First-principles data

Compound & Space group & System & Theory & Remark & Relative energy vs. the R3m polymorph [meV atom⁻¹] \\
\hline
AgBiTe2 & R-3m & started as R-3m & r2SCAN+rVV10 & - & -187.2 \\
InN & P63/mmc & - & hybrid DFT (HSE06) & doubtful: it includes the strain energy of another functional's geometry & 386.3 \\
CaInI3 & Cmcm & - & r2SCAN+rVV10 & - & -92.26 \\
cubic O₂W & Fm3̄m, #225 & - & r2SCAN+rVV10 & doubtful: it includes the strain energy of another functional's geometry & 484.9 \\
4H-CSi & - & P63mc (form 1) before relaxation & Tersoff (force field) & - & 0.00 \\
rhombohedral I₂Zr & R3̄, #148 & - & PET-MAD-S 1.6 (machine-learned potential) & doubtful: it includes the strain energy of another functional's geometry & 37.49 \\
ZnSnN2 & R3m & started as Cm & rev-vdW-DF2 & - & 0.07 \\